Crystal	Symmetry	Case	experiment	Theory	Result
ReMoS4	Cm	-	-	PBE+D3(BJ)	near-Fermi-level density of states (DOS, window half-width ≈ 0.2 eV) 0.439 states/eV per atom
Si3CGe2	P3m1	P substitutional on Ge (P_Ge) (site 2 of 2), doped with 12.5% phosphorus	-	DFT (PBE)	near-Fermi-level density of states (DOS, window half-width ≈ 0.4 eV) 0.182 states/eV per atom
GeS2-II(110) slab	-	d_slab = 11.8 Å	-	HSE06@PBE	calculated direct gap Eg,dir 3.169 eV
CuLa3GeSe7	P6_3	As substitutional on Se (As_Se) (site 1 of 3), on 1 of 14 sublattice sites	-	DFT (PBEsol)	unit-cell edge length a 10.60 angstrom; lattice parameter c 6.102 angstrom; average distance from the dopant atom to the nearest neighboring atom 2.326 angstrom; ΔV_atom/V_atom -0.350 %
GaInN2	P-4m2	neutral N-on-Ga antisite defect (N_Ga), calculated in a cell of 32 atoms	-	DFT (PBEsol)	average outward movement of the atoms coordinating the defect site 0.119 angstrom; largest displacement of a host atom 0.378 angstrom
Sc2Lu2AsP3	I4/mmm	-	-	DFT (PBE)	average volume per atom 21 A^3/atom
CuLaBaBO5	P4bm	In substitutional on Cu (In_Cu), on 1 of 4 sublattice sites	-	vdW-DF-cx	near-Fermi-level density of states (DOS, window half-width ≈ 0.4 eV) 0.044 states/eV per atom
beta-Sn(100) slab	-	d_slab = 17.5 Å	-	DFT (PBEsol)	average nearest-neighbor distance 2.987 angstrom; distance between the top and bottom atomic planes of the slab 14.73 angstrom; shortest nearest-neighbor distance 2.984 angstrom
WHfN2	P-6m2	-	-	PET-OMAD-S (machine-learned potential)	average volume per atom 11 A^3/atom
CaTe	-	(110) film, about 9 Å thick, with Mg for the outermost Ca	-	DFT (PBEsol)	electron affinity (EA) 4.2 eV
InAlSr6N6	P-6	-	-	PW91	formation energy referenced to the P63/m phases of Sr3AlN3 and Sr3InN3 6.082 meV/atom
wurtzite GaN	P63mc	(10-10) surface, 11.0 Å film	GaN (P63mc): ionisation energy = 7.5 eV (p-type; sum of electron affinity and band gap)	DFT (PBE)	ionisation energy 5.7 eV